β1-K2ThF6, free holes
functional: HSE06 + spin-orbit coupling
remark: The holes are so heavy that they may hop rather than move in bands, which the calculation assumes
thermoelectric power (TEP) at 300 K with doping of 1e+18 per cubic centimetre: 772 μV/K
thermoelectric power (TEP) at 300 K with doping of 1e+19 per cubic centimetre: 574 μV/K
thermoelectric power (TEP) at 300 K with doping of 1e+20 per cubic centimetre: 376 μV/K
thermoelectric power (TEP) at 300 K with doping of 1e+21 per cubic centimetre: 176 μV/K

Ti4MoAu3 (space group P4/mmm)
functional: r2SCAN + spin-orbit coupling
magnetocrystalline anisotropy energy per unit volume: 3.13 MJ/m³
MAE: 1.3 meV per magnetic atom
magnetocrystalline anisotropy field μ₀H_A: 33 T

V2MoPd9 (space group #123)
functional: r2SCAN + spin-orbit coupling
local orbital moment on V for spin quantisation along the c axis: 0.003 μB
local orbital moment on Mo for spin quantisation along the c axis: -0.029 μB
orbital moment of V for a-axis magnetisation: -0.004 μB
orbital moment of Mo for a-axis magnetisation: -0.023 μB

Cc Ga2S3(010) with a P63/mmc Zr(0001) overlayer
functional: r2SCAN+rVV10
remark: this method failed a lab check: work of separation
ideal work of separation: 2.63 J m-2

Mn4Ni15Zn (space group P4/mmm)
functional: r2SCAN + spin-orbit coupling
magnetocrystalline anisotropy energy per unit volume: -0.040 MJ/m³
MAE: -0.0031 meV per magnetic atom

AuRh2Te4 (space group C2/m)
functional: r2SCAN
electric field gradient V_zz at Au: -14.8 ×10²¹ V/m²
asymmetry parameter η of the Au EFG tensor: 0.04
magnitude of C_Q(Au): 196 MHz
highest Au NQR frequency: 97.8 MHz

BaTiRuO6 (space group #149)
functional: r2SCAN shifted to the HSE06 gap
coefficient of direct absorption for 589 nm light: 13 per μm

Al10Si2O19 (space group Pm)
functional: r2SCAN
polaron mass for electrons: 1.1 mₑ

La6Ir2PtAu3 (space group #12), 193Ir Mössbauer spectrum
functional: r2SCAN
quadrupolar splitting for Ir: -0.86 mm/s
electric field gradient V_zz at Ir: -5.52 ×10²¹ V/m²
asymmetry parameter η of the Ir EFG tensor: 0.15

Cs3Ce3YS8 (space group R-3m)
functional: HSE06
largest unsigned sphere-projected magnetic moment among cerium sites: 0.99 μB

SrAuAl2 (space group Cmcm), 197Au Mössbauer spectrum
functional: r2SCAN
quadrupolar splitting for Au: 2.16 mm/s
electric field gradient V_zz at Au: 18.6 ×10²¹ V/m²
asymmetry parameter η of the Au EFG tensor: 0.78

LiTcO4·3H2O (space group #186), free holes
functional: HSE06 + spin-orbit coupling
remark: The holes are so heavy that they may hop rather than move in bands, which the calculation assumes
thermoelectric power (TEP) at 600 K with doping of 1e+18 per cubic centimetre: 870 μV/K
thermoelectric power (TEP) at 600 K with doping of 1e+19 per cubic centimetre: 671 μV/K
thermoelectric power (TEP) at 600 K with doping of 1e+20 per cubic centimetre: 472 μV/K
thermoelectric power (TEP) at 600 K with doping of 1e+21 per cubic centimetre: 270 μV/K

MgHfIrIn (space group #99)
functional: r2SCAN
net spin moment: 0.00 Bohr magnetons per atom

BaIrIn4 (space group #51)
functional: HSE06 + spin-orbit coupling
intrinsic Seebeck coefficient at 300 K: 4 μV/K
intrinsic Seebeck coefficient at 600 K: 9 μV/K

Ag3AuZn3 (space group #65), 197Au Mössbauer spectrum
functional: r2SCAN
quadrupolar splitting for Au: -0.40 mm/s
electric field gradient V_zz at Au: -3.51 ×10²¹ V/m²
asymmetry parameter η of the Au EFG tensor: 0.71

MnNi6Rh5 (space group #71)
functional: r2SCAN + spin-orbit coupling
magnetocrystalline anisotropy energy per unit volume: 1.76 MJ/m³
MAE: 0.23 meV per magnetic atom
magnetocrystalline anisotropy field μ₀H_A: 4.1 T
κ (magnetic hardness): 1.38
theoretical (BH)_max: 230 kJ/m³